Calculated properties

NiAlP [F-43m] by MACE-MPA-0 (machine-learned potential) => bulk modulus 134 GPa
HfPtNiIn [F-43m] by MACE-MPA-0 (machine-learned potential) => bulk modulus 157 GPa
Zr₂Pt₂GaBi [I4̄2d] by PET-OMat-S (machine-learned potential) => bulk modulus 123 GPa
Sr4SiGeO8 [Cmmm] by MACE-MPA-0 (machine-learned potential) => bulk modulus 122 GPa
RbKAuAs [Ama2] by PET-OMat-S+D3(BJ) (machine-learned potential) => bulk modulus 21 GPa
CaLa₄Te₅ [I4/mmm] by PET-MAD-S 1.6 (machine-learned potential) => bulk modulus 53 GPa
YPt₂Ni₃ [P6/mmm] by PBEsol => bulk modulus 185 GPa
IrIBr₂ [C2] by rVV10 => bulk modulus 25 GPa
K₂TeBr₄ [I4/mmm] by PBEsol => bulk modulus 11 GPa
CrIr₂Zn [P4/mmm] by PET-OMat-S (machine-learned potential) => bulk modulus 230 GPa
gallium orthovanadate [Cmcm] by CHGNet 0.3.0 (machine-learned potential) => bulk modulus 69 GPa
La₂ScZn [P4mm] by SevenNet-l3i5 (machine-learned potential) => bulk modulus 37 GPa